Calculated properties

Task: estimate the HSE06 result for the Li_Ga-N_O associate in β-gallia (charge +2, spin 1/2, on the Ga site with 4 O at a mean 1.84 Å and the O site with 3 Ga at a mean 1.87 Å, about C1 symmetry, nucleus: Ga with 6 O at 1.91 to 2.17 Å, 3.03 Å from the atom with the most spin).
Answer: nuclear quadrupole coupling constant (NQCC) of gallium-69 -15.8 MHz, electric field gradient asymmetry parameter 0.64, atomic spin population (Voronoi partitioning) 0.008 electrons, s contribution to the site's PAW-sphere spin magnetisation 0.002 electrons, Np↑ − Np↓ in the atom's PAW sphere 0.004 electrons and atomic d spin population ρd (PAW sphere) 0.003 electrons

Task: estimate the HSE06 result for the As_N-Mn_Ga associate in wurtzite gallium(III) nitride [P6_3mc, No. 186] (charge +1, spin 3/2, about Cs symmetry, nucleus: Ga with 4 N at 1.91 to 1.97 Å, 2.84 Å from the atom with the most spin, mean of 2 alike).
Answer: nuclear quadrupole coupling constant (NQCC) of gallium-69 -15.5 MHz, electric field gradient asymmetry parameter 0.89, atomic spin population (Voronoi partitioning) 0.004 electrons, s contribution to the site's PAW-sphere spin magnetisation 0.002 electrons, Np↑ − Np↓ in the atom's PAW sphere 0.001 electrons and atomic d spin population ρd (PAW sphere) 0.002 electrons